{"formula": "CdTe (110)", "case": "11.3-Å-thick slab", "xc": "HSE06@PBE", "calculated direct band gap [eV]": 2.095, "experiment": "bulk CdTe (cubic, F-43m): band gap = 1.44 eV (direct)"}
{"formula": "TiVC2", "sg": "P4/mmm, no. 123", "case": "manganese incorporated on the titanium sublattice, 1 of 8 replaced", "xc": "r2SCAN", "remark": "doubtful: it includes the strain energy of another functional's geometry", "substitution energy [eV]": 2.49}
{"formula": "TiN (001)", "case": "4.2-Å-thick slab", "xc": "LDA (VWN)", "calculated band-gap energy [eV]": 0.00, "experiment": "bulk TiN (rock-salt (B1), Fm-3m): band gap = 0 eV (a metal, no gap)"}
{"formula": "ordered Ta0.5Nb0.5Al3", "sg": "C2/m, no. 12", "xc": "optB88-vdW", "electronic density of states near the Fermi level (within about 0.2 eV) [states/eV per atom]": 0.137}
{"formula": "ordered Si0.5Ge1.5N2O", "sg": "P1, no. 1", "xc": "r2SCAN", "atomic volume [Å^3/atom]": 13.3}
{"formula": "rock-salt AgCl", "sg": "Fm-3m", "case": "S substituting for Cl, 12.5% S", "xc": "PBE", "lattice parameter a [angstrom]": 5.624, "mean dopant-site bond length (CN = 6) [angstrom]": 2.554, "relative variation of the volume per atom [%]": 0.825}
{"formula": "B4Sb3As", "sg": "P-43m, no. 215", "xc": "LDA", "remark": "doubtful: it includes the strain energy of another functional's geometry", "E_mix (ref. BSb and BAs, both F-43m) [meV/atom]": 42.62}
{"formula": "SnPtS2Se2", "sg": "C2/m", "xc": "PET-MAD-S 1.6 (machine-learned potential)", "remark": "doubtful: it includes the strain energy of another functional's geometry", "ΔH_f [eV atom⁻¹]": -0.45}